ωB97M-V//ωB97X-D3(BJ) run on gas-phase ion-pair formation e⁻ + CNMe → CN⁻ + CH3⁺ + e⁻, parent molecule: methyl isocyanide (remark: not checked against measurements) finished: thermochemical onset at 0 K = 10.11 eV